Ti2Ir6B (space group Fm-3m, #225), neutral vacancy on the iridium sublattice, periodic cell with 36 atoms by DFT (PBEsol) => DOS within ~0.4 eV of E_F 0.379 states/eV per atom
CdSnS2 (space group P4/mmm, #123), neutral cadmium self-interstitial, periodic cell with 32 atoms by rVV10 => DOS within ~0.4 eV of E_F 0.190 states/eV per atom
ZrIrAs (space group Imm2, #44), neutral vacancy on the zirconium sublattice (16-fold site), periodic cell with 24 atoms by DFT (r2SCAN) => DOS within ~0.4 eV of E_F 0.476 states/eV per atom
Pd3Te (space group I-4) by r2SCAN-L => DOS within ~0.4 eV of E_F 0.441 states/eV per atom
WMoPt2 (space group P4/mmm, #123), zinc-on-platinum substitution, 1 out of 16 by DFT (PBEsol) => DOS within ~0.4 eV of E_F 0.756 states/eV per atom
ScZr2Al3 (space group Imma) by optB88-vdW => DOS within ~0.4 eV of E_F 0.775 states/eV per atom
Nb2RhCo2 (space group P4/mbm, #127), neutral vacancy on the cobalt sublattice, periodic cell with 30 atoms by DFT (r2SCAN) => DOS within ~0.4 eV of E_F 0.856 states/eV per atom
Ca3Pt4Si2 (space group C2/m, #12), neutral vacancy on the platinum sublattice (3-fold site), periodic cell with 27 atoms by SCAN+rVV10 => DOS within ~0.4 eV of E_F 0.455 states/eV per atom
HfWZn4 (space group F-43m, #216), neutral vacancy on the zinc sublattice, periodic cell with 24 atoms by AM05 => DOS within ~0.4 eV of E_F 0.706 states/eV per atom
TiWMoAl9 (space group Fmm2, #42), zinc-on-aluminum substitution (next to 8 Al, 1 Mo, 1 Ti and 2 W), 1 out of 27 by DFT (r2SCAN) => DOS within ~0.4 eV of E_F 0.286 states/eV per atom
ScMnFeB2 (space group I-4m2, #119), neutral nitrogen interstitial, periodic cell with 25 atoms by hybrid DFT (HSE06) => DOS within ~0.4 eV of E_F 0.291 states/eV per atom, spin polarization near the Fermi level -0.40 %, net spin magnetization integrated over the cell 19.58 μB, max. atomic spin moment m_s 2.650 μB
L12 TiRh3 by optB88-vdW => DOS within ~0.4 eV of E_F 0.914 states/eV per atom
Rb2WClBr5 (space group I4mm, #107), neutral vacancy on the tungsten sublattice, periodic cell with 36 atoms by r2SCAN+SOC (remark: doubtful: a missing or small moment may come from starting with too little spin, or none) => DOS within ~0.4 eV of E_F 0.543 states/eV per atom
MoMnGaC (space group P63mc, #186) by r2SCAN+rVV10 => DOS within ~0.4 eV of E_F 0.465 states/eV per atom, spin polarization near the Fermi level -25.49 %, max. atomic spin moment m_s 2.417 μB
BaMg2AuZn (space group I4mm, #107) by LAK => DOS within ~0.4 eV of E_F 0.605 states/eV per atom
rhombohedral Sb (space group R-3m), Pd substituting for Sb, 1 in 32 by DFT (r2SCAN) => DOS within ~0.4 eV of E_F 0.289 states/eV per atom
In5Se8 (space group I-4m2, #119), scandium-on-indium substitution (6-fold site), 1 out of 10 by hybrid DFT (HSE06) (remark: doubtful: the average over energy may be far from the value at the Fermi level itself, and can even change the other way) => DOS within ~0.4 eV of E_F 0.607 states/eV per atom
ScTe (space group P4/nmm) by HISS => DOS within ~0.4 eV of E_F 0.507 states/eV per atom
Ni2Zr3Ge4 (space group C2/m, #12), neutral vacancy on the zirconium sublattice (8-fold site), periodic cell with 27 atoms by DFT (LDA) => DOS within ~0.4 eV of E_F 0.530 states/eV per atom
Nb2Ni (space group I4/mcm, #140), molybdenum-on-niobium substitution, 1 out of 16 by r2SCAN+rVV10 => DOS within ~0.4 eV of E_F 0.982 states/eV per atom
La3YSb4 (space group Cmmm, #65) by N12 => DOS within ~0.4 eV of E_F 0.232 states/eV per atom
Fe6ZrGe4 (space group R-3m, #166) by DFT (LDA) (remark: not the ground state) => DOS within ~0.4 eV of E_F 0.825 states/eV per atom, spin polarization near the Fermi level -23.84 %, max. atomic spin moment m_s 2.483 μB
Ti5CuSb2 (space group I4/mcm, #140) by r2SCAN+SOC => DOS within ~0.4 eV of E_F 1.057 states/eV per atom
Mo2As2P (space group Cm, #8) by HISS => DOS within ~0.4 eV of E_F 0.221 states/eV per atom, alloy formation enthalpy from the C2/m parent compounds Mo2P3 and Mo2As3 7.020 meV/atom
MnFe6Co7 (space group P2/m, #10), silver-on-iron substitution (site 1 of 3), Ag doping level: 16.7% by LDA (VWN) => DOS within ~0.4 eV of E_F 1.135 states/eV per atom, spin polarization near the Fermi level -38.53 %, net spin magnetization integrated over the cell 26.89 μB, max. atomic spin moment m_s 2.551 μB
CsCl-type PdMg by optB88-vdW => DOS within ~0.4 eV of E_F 0.372 states/eV per atom
TiNb2WAl12 (space group Cmm2, #35), neutral niobium-on-aluminum antisite defect (next to 8 Al, 1 Nb, 1 Ti and 2 W), periodic cell with 48 atoms by BEEF-vdW => DOS within ~0.4 eV of E_F 0.277 states/eV per atom
ZrTi2Pt9 (space group P4/mmm, #123), neutral platinum-on-titanium antisite defect, periodic cell with 24 atoms by DFT (r2SCAN) (remark: doubtful: the average over energy may be far from the value at the Fermi level itself, and can even change the other way) => DOS within ~0.4 eV of E_F 0.508 states/eV per atom
Ti2In2N (space group C2/m, #12) by DFT (r2SCAN) => DOS within ~0.4 eV of E_F 0.509 states/eV per atom
Pd8AuIn2 (space group C2/m, #12) by r2SCAN+SOC => DOS within ~0.4 eV of E_F 0.569 states/eV per atom
La2Sn5 (space group P2/m, #10), neutral nitrogen interstitial, periodic cell with 28 atoms by HISS => DOS within ~0.4 eV of E_F 0.389 states/eV per atom
Pt8Te (space group I4/mmm), neutral Pt vacancy (next to 10 Pt and 2 Te), 27-atom cell by DFT (r2SCAN) => DOS within ~0.4 eV of E_F 0.841 states/eV per atom